DFT results

Calculations on an ordered monolayer of the thiol C7H8S (R-SH → RS* + H*, R = benzyl, H* on a surface anion) on wurtzite ZnO, clean (10-10) surface with r2SCAN+rVV10 on rev-vdW-DF2 geometries (remark: this kind of calculation missed its lab check) yield a SAM packing density with the lowest energy per adsorbate (2.39 vs 2.98 vs 3.98) of 2.39 molecules/nm². With optB88-vdW on rev-vdW-DF2 geometries, we obtain for an ordered monolayer of the amine C12H27N (R-NH2 → RNH2*, R = dodecyl) on bare rutile GeO2(110) (remark: this kind of calculation missed its lab check; sensitive to the slab's thickness; at one density or more, not every molecule is bonded to the surface) a SAM packing density with the lowest energy per adsorbate (2.8 vs 3.74 vs 4.2) of 2.80 molecules/nm². With BEEF-vdW on rev-vdW-DF2 geometries, we obtain for an ordered monolayer of the sulfonic acid C8H18O3S (R-SO3H → RSO3* + H*, R = octyl, H* on a surface anion) on clean MgO(100) surface (remark: this kind of calculation missed its lab check) a SAM packing density with the lowest energy per adsorbate (3.25 vs 3.79 vs 4.55) of 3.25 molecules/nm². Calculations on an ordered monolayer of the thiol C11H25NS (R-SH → RS* + ½ H2, R = 11-aminoundecyl) on clean RuAl(110) surface with r2SCAN+rVV10 on rev-vdW-DF2 geometries (remark: this kind of calculation missed its lab check; r2SCAN+rVV10's magnetism here may be an artefact) yield a SAM packing density with the lowest energy per adsorbate (3.19 vs 3.99 vs 5.32) of 3.99 molecules/nm². Calculations on an ordered monolayer of the carboxylic acid C12H24O2 (R-COOH → RCOO* + ½ H2, R = undecyl) on bare Pt(111) surface with BEEF-vdW on rev-vdW-DF2 geometries (remark: this kind of calculation missed its lab check) yield a SAM packing density with the lowest energy per adsorbate (3.75 vs 4.28 vs 5) of 3.75 molecules/nm². With optB88-vdW on rev-vdW-DF2 geometries, we obtain for an ordered monolayer of the thiol C11H24OS (R-SH → RS* + ½ H2, R = 11-hydroxyundecyl) on bare Ir(111) surface (remark: this kind of calculation missed its lab check) a SAM packing density with the lowest energy per adsorbate (3.93 vs 4.49 vs 5.24) of 3.93 molecules/nm². With BEEF-vdW on rev-vdW-DF2 geometries, we obtain for an ordered monolayer of the amine C6H7N (R-NH2 → RNH2*, R = phenyl) on bare RuO2(110) (remark: this kind of calculation missed its lab check; r2SCAN+rVV10's magnetism here may be an artefact; at one density or more, without spin, though the layer may be magnetic) a SAM packing density with the lowest energy per adsorbate (2.55 vs 3.4 vs 5.1) of 2.55 molecules/nm². Calculations on an ordered monolayer of the thiol C6H6S (R-SH → RS* + ½ H2, R = phenyl) on bare W(110) surface with BEEF-vdW on rev-vdW-DF2 geometries (remark: this kind of calculation missed its lab check; at one density or more, a ring has leant over, and binds through its carbons) yield a SAM packing density with the lowest energy per adsorbate (3.54 vs 4.04 vs 4.72) of 3.54 molecules/nm². With optB88-vdW on rev-vdW-DF2 geometries, we obtain for an ordered monolayer of the thiol C11H24S (R-SH → RS* + H*, R = undecyl, H* on a surface anion) on bare rutile SnO2(110) (remark: this kind of calculation missed its lab check; sensitive to the slab's thickness) a SAM packing density with the lowest energy per adsorbate (2.33 vs 3.11 vs 4.66) of 2.33 molecules/nm². With optB88-vdW on rev-vdW-DF2 geometries, we obtain for an ordered monolayer of the sulfonic acid C18H38O3S (R-SO3H → RSO3* + ½ H2, R = octadecyl) on bare Rh(111) surface (remark: this kind of calculation missed its lab check) a SAM packing density with the lowest energy per adsorbate (3.22 vs 4.02 vs 4.6) of 4.60 molecules/nm². Calculations on an ordered monolayer of the phosphonic acid C12H11O3P (R-PO(OH)2 → RPO3H* + ½ H2, R = biphenyl-4-yl) on bare Co(0001) with rev-vdW-DF2 (remark: this kind of calculation missed its lab check) yield a SAM packing density with the lowest energy per adsorbate (3.17 vs 3.81 vs 4.76) of 3.17 molecules/nm².